Task: estimate the r2SCAN+rVV10 result for the 121Sb Mössbauer spectrum of Sr4Bi2Sb in I-42d.
Answer: δ$_{IS}$ (Sb, rel. to InSb) 1.04 mm/s, antimony nuclear quadrupole coupling e²Qq -2.20 mm/s, EFG V$_{zz}$ (Sb) 5.02 ×10²¹ V/m² and Sb-site field-gradient asymmetry parameter 0.00

Task: estimate the r²SCAN result for antimony-121 Mössbauer spectra of Y$_{6}$Ge$_{2}$SbS$_{3}$ in C2/m.
Answer: δ$_{IS}$ (Sb, rel. to InSb) 1.56 mm/s, antimony nuclear quadrupole coupling e²Qq -1.10 mm/s, EFG V$_{zz}$ (Sb) 2.50 ×10²¹ V/m² and Sb-site field-gradient asymmetry parameter 0.61

Task: estimate the r²SCAN result for antimony-121 Mössbauer spectra of Sr$_{2}$Pt$_{4}$In$_{3}$Sb in P$\bar{4}$m2.
Answer: δ$_{IS}$ (Sb, rel. to InSb) 1.17 mm/s, antimony nuclear quadrupole coupling e²Qq 4.25 mm/s, EFG V$_{zz}$ (Sb) -9.69 ×10²¹ V/m² and Sb-site field-gradient asymmetry parameter 0.00

Task: estimate the r²SCAN result for antimony-121 Mössbauer spectra of MgPd$_{6}$Sb$_{2}$ in C2/m.
Answer: δ$_{IS}$ (Sb, rel. to InSb) 1.68 mm/s, antimony nuclear quadrupole coupling e²Qq 2.05 mm/s, EFG V$_{zz}$ (Sb) -4.68 ×10²¹ V/m² and Sb-site field-gradient asymmetry parameter 0.59

Task: estimate the r²SCAN result for antimony-121 Mössbauer spectra of Ni$_{8}$SbAs$_{2}$ in C2/m.
Answer: δ$_{IS}$ (Sb, rel. to InSb) 2.98 mm/s, antimony nuclear quadrupole coupling e²Qq -5.97 mm/s, EFG V$_{zz}$ (Sb) 13.6 ×10²¹ V/m² and Sb-site field-gradient asymmetry parameter 0.40

Q: What does r2SCAN+rVV10 give for antimony-121 Mössbauer spectra of Ba$_{4}$BiSbAt$_{2}$ in P2/m?
A: The δ$_{IS}$ (Sb, rel. to InSb) is 1.14 mm/s, the antimony nuclear quadrupole coupling e²Qq is -1.99 mm/s, the EFG V$_{zz}$ (Sb) is 4.54 ×10²¹ V/m² and the Sb-site field-gradient asymmetry parameter is 0.08.

Task: estimate the r2SCAN+rVV10 result for antimony-121 Mössbauer spectra of La$_{4}$SbS$_{3}$ in Pmmm.
Answer: δ$_{IS}$ (Sb, rel. to InSb) 1.04 mm/s, antimony nuclear quadrupole coupling e²Qq 0.99 mm/s, EFG V$_{zz}$ (Sb) -2.26 ×10²¹ V/m² and Sb-site field-gradient asymmetry parameter 0.08

Task: estimate the r²SCAN result for antimony-121 Mössbauer spectra of Sc$_{3}$CSb in Cmmm.
Answer: δ$_{IS}$ (Sb, rel. to InSb) 1.57 mm/s, antimony nuclear quadrupole coupling e²Qq -0.95 mm/s, EFG V$_{zz}$ (Sb) 2.16 ×10²¹ V/m² and Sb-site field-gradient asymmetry parameter 0.59

Q: What does r2SCAN+rVV10 give for antimony-121 Mössbauer spectra of Ba$_{6}$Bi$_{2}$SbI$_{3}$ in C2/m?
A: The δ$_{IS}$ (Sb, rel. to InSb) is 1.16 mm/s, the antimony nuclear quadrupole coupling e²Qq is -2.14 mm/s, the EFG V$_{zz}$ (Sb) is 4.87 ×10²¹ V/m² and the Sb-site field-gradient asymmetry parameter is 0.00.

Task: estimate the r²SCAN result for Sb-121 Mossbauer data on Co1 F6 Rb1 Sb1 in P3.
Answer: δ$_{IS}$ (Sb, rel. to InSb) -8.43 mm/s, antimony nuclear quadrupole coupling e²Qq 8.72 mm/s, EFG V$_{zz}$ (Sb) -19.9 ×10²¹ V/m² and Sb-site field-gradient asymmetry parameter 0.00

Task: estimate the r2SCAN+rVV10 result for antimony-121 Mössbauer spectra of Cs$_{3}$Sb$_{2}$ in C2/c.
Answer: δ$_{IS}$ (Sb, rel. to InSb) -0.08 mm/s, antimony nuclear quadrupole coupling e²Qq -11.44 mm/s, EFG V$_{zz}$ (Sb) 26.1 ×10²¹ V/m² and Sb-site field-gradient asymmetry parameter 0.87

Task: estimate the r²SCAN result for antimony-121 Mössbauer spectra of Ti$_{5}$NbSb$_{2}$ in P$\bar{4}$m2.
Answer: δ$_{IS}$ (Sb, rel. to InSb) 3.03 mm/s, antimony nuclear quadrupole coupling e²Qq -0.31 mm/s, EFG V$_{zz}$ (Sb) 0.71 ×10²¹ V/m² and Sb-site field-gradient asymmetry parameter 0.89

Task: estimate the r²SCAN result for antimony-121 Mössbauer spectra of AuSb$_{2}$Se in C2/m.
Answer: δ$_{IS}$ (Sb, rel. to InSb) -3.54 mm/s, antimony nuclear quadrupole coupling e²Qq -2.40 mm/s, EFG V$_{zz}$ (Sb) 5.46 ×10²¹ V/m² and Sb-site field-gradient asymmetry parameter 0.01

Task: estimate the r2SCAN+rVV10 result for the 121Sb Mössbauer spectrum of KAg2Sb2 in C2/m.
Answer: δ$_{IS}$ (Sb, rel. to InSb) -0.22 mm/s, antimony nuclear quadrupole coupling e²Qq -9.40 mm/s, EFG V$_{zz}$ (Sb) 21.4 ×10²¹ V/m² and Sb-site field-gradient asymmetry parameter 0.18

Q: What does r2SCAN+rVV10 give for antimony-121 Mössbauer spectra of KNaAgSb in P2$_{1}$/m?
A: The δ$_{IS}$ (Sb, rel. to InSb) is 1.04 mm/s, the antimony nuclear quadrupole coupling e²Qq is 3.72 mm/s, the EFG V$_{zz}$ (Sb) is -8.50 ×10²¹ V/m² and the Sb-site field-gradient asymmetry parameter is 0.83.

Task: estimate the r2SCAN+rVV10 result for antimony-121 Mössbauer spectra of C$_{8}$H$_{24}$Cl$_{2}$S$_{2}$Sb$_{2}$Sn in P2$_{1}$/c.
Answer: δ$_{IS}$ (Sb, rel. to InSb) 3.07 mm/s, antimony nuclear quadrupole coupling e²Qq -5.77 mm/s, EFG V$_{zz}$ (Sb) 13.2 ×10²¹ V/m² and Sb-site field-gradient asymmetry parameter 0.22

Q: What does r²SCAN give for antimony-121 Mössbauer spectra of Fe$_{3}$Sb in Fm$\bar{3}$m?
A: The δ$_{IS}$ (Sb, rel. to InSb) is 3.56 mm/s and the antimony nuclear quadrupole coupling e²Qq is 0.00 mm/s.

Task: estimate the r2SCAN+rVV10 result for antimony-121 Mössbauer spectra of Ba$_{2}$AlSbSe$_{5}$ in Cmc2$_{1}$.
Answer: δ$_{IS}$ (Sb, rel. to InSb) -7.48 mm/s, antimony nuclear quadrupole coupling e²Qq 5.89 mm/s, EFG V$_{zz}$ (Sb) -13.4 ×10²¹ V/m² and Sb-site field-gradient asymmetry parameter 0.02

Q: What does r²SCAN give for antimony-121 Mössbauer spectra of CaTiSb(PO$_{4}$)$_{3}$ in R3c?
A: The δ$_{IS}$ (Sb, rel. to InSb) is -5.78 mm/s, the antimony nuclear quadrupole coupling e²Qq is 17.59 mm/s, the EFG V$_{zz}$ (Sb) is -40.1 ×10²¹ V/m² and the Sb-site field-gradient asymmetry parameter is 0.00.

Q: What does r²SCAN give for antimony-121 Mössbauer spectra of TiGaSb in P4/nmm?
A: The δ$_{IS}$ (Sb, rel. to InSb) is 0.03 mm/s, the antimony nuclear quadrupole coupling e²Qq is -7.36 mm/s, the EFG V$_{zz}$ (Sb) is 16.8 ×10²¹ V/m² and the Sb-site field-gradient asymmetry parameter is 0.00.

Task: estimate the r2SCAN+rVV10 result for antimony-121 Mössbauer spectra of La$_{4}$CSb$_{2}$ in I4/mmm.
Answer: δ$_{IS}$ (Sb, rel. to InSb) 1.36 mm/s, antimony nuclear quadrupole coupling e²Qq 3.87 mm/s, EFG V$_{zz}$ (Sb) -8.82 ×10²¹ V/m² and Sb-site field-gradient asymmetry parameter 0.00

Task: estimate the r2SCAN+rVV10 result for antimony-121 Mössbauer spectra of MgSnSb in P2$_{1}$/m.
Answer: δ$_{IS}$ (Sb, rel. to InSb) 0.35 mm/s, antimony nuclear quadrupole coupling e²Qq -6.91 mm/s, EFG V$_{zz}$ (Sb) 15.8 ×10²¹ V/m² and Sb-site field-gradient asymmetry parameter 0.61

Q: What does r2SCAN+rVV10 give for antimony-121 Mössbauer spectra of La$_{3}$SbSe$_{2}$ in Immm?
A: The δ$_{IS}$ (Sb, rel. to InSb) is 1.17 mm/s, the antimony nuclear quadrupole coupling e²Qq is -0.38 mm/s, the EFG V$_{zz}$ (Sb) is 0.86 ×10²¹ V/m² and the Sb-site field-gradient asymmetry parameter is 0.84.

Q: What does r2SCAN+rVV10 give for antimony-121 Mössbauer spectra of CaSbTe$_{2}$ in P4/mmm?
A: The δ$_{IS}$ (Sb, rel. to InSb) is -4.67 mm/s.